uncovered W(100) substrate, one impact of a neutral 25 eV He atom, incidence ⊥ surface, top-layer W 0.46 Å off the incident axis, another W 1.80 Å off it at depth 1.5 Å, slab T = 0 K, depth from the top host atom (+ below, − above) by r²SCAN molecular dynamics (remark: one trajectory, not a mean) → depth z of the projectile 13 fs into the simulation -1.37 Å, depth z of the projectile 16.9 fs into the simulation -2.02 Å, depth z of the projectile 20.8 fs into the simulation -2.70 Å, depth z of the projectile 22.7 fs into the simulation -3.04 Å, depth z of the projectile 26.6 fs into the simulation -3.73 Å
fluorinated monoclinic HfO2(-111), with 18.3 F per nm², one impact of a neutral 25 eV H atom, incident along the normal, on a line that passes 1.14 Å from F 1.0 Å above the top and 1.30 Å from Hf 0.5 Å below the top, slab at 0 K, depths below the host's highest atom, negative above it by r²SCAN molecular dynamics (remark: the slab is thin for this impact; one trajectory, not a mean) → depth z of the projectile 42.8 fs into the simulation 10.71 Å
uncovered Pt(111) substrate, one impact of a neutral 4 eV Xe atom, polar angle of incidence 45°, impact parameters of 1.69 Å and 0.41 Å with respect to two first-layer Pt atoms, surface temperature 0 K, depth counted downward from the top host atom by r²SCAN molecular dynamics (remark: one trajectory, not a mean) → depth z of the projectile 1.3 fs into the simulation -4.28 Å, depth z of the projectile 27.2 fs into the simulation -3.83 Å, depth z of the projectile 53.7 fs into the simulation -3.36 Å, depth z of the projectile 80.2 fs into the simulation -2.90 Å, depth z of the projectile 107.3 fs into the simulation -2.46 Å, depth z of the projectile 131 fs into the simulation -2.19 Å
(100)-oriented Si slab with a 2×1 reconstruction and every dimer atom singly terminated by Cl, one impact of a neutral 50 eV Ar atom, incident along the normal, aimed at a point 0.1 Å from the highest atom, which is Cl, on a line that passes 0.10 Å from Cl 1.9 Å above the top and 0.67 Å from Si at the top, slab at 0 K, depths below the host's highest atom, negative above it by r²SCAN molecular dynamics (remark: one trajectory, not a mean) → depth z of the projectile 0.8 fs into the simulation -5.61 Å, depth z of the projectile 5 fs into the simulation -4.96 Å, depth z of the projectile 9.2 fs into the simulation -4.31 Å, depth z of the projectile 13.5 fs into the simulation -3.66 Å, depth z of the projectile 18.8 fs into the simulation -3.05 Å, depth z of the projectile 20.1 fs into the simulation -2.96 Å
a-SiO$_{2}$ surface model carrying 1.4 free OH per square nanometre, one impact of a neutral 35 eV Ar atom, incident along the normal, aimed at a point 0.1 Å from the highest Si atom, on a line that passes 1.28 Å from O at the top and 1.96 Å from H 0.1 Å above the top, slab at 0 K, depths below the host's highest atom, negative above it by r²SCAN molecular dynamics (remark: one trajectory, not a mean; a learned potential made the glass) → depth z of the projectile 1 fs into the simulation -3.07 Å, depth z of the projectile 6 fs into the simulation -2.42 Å, depth z of the projectile 11 fs into the simulation -1.78 Å, depth z of the projectile 16.3 fs into the simulation -1.13 Å, depth z of the projectile 22.5 fs into the simulation -0.51 Å, depth z of the projectile 24 fs into the simulation -0.40 Å
(0001) surface of graphite, one impact of a neutral 14 eV Ar atom, polar angle of incidence 60°, impact parameters of 1.79 Å and 1.37 Å with respect to two first-layer C atoms, surface temperature 0 K, depth counted downward from the top host atom by r²SCAN molecular dynamics (remark: one trajectory, not a mean) → depth z of the projectile 51.3 fs into the simulation -1.91 Å, depth z of the projectile 70.5 fs into the simulation -2.14 Å, depth z of the projectile 89.7 fs into the simulation -2.60 Å, depth z of the projectile 118.4 fs into the simulation -3.38 Å, depth z of the projectile 137.6 fs into the simulation -3.91 Å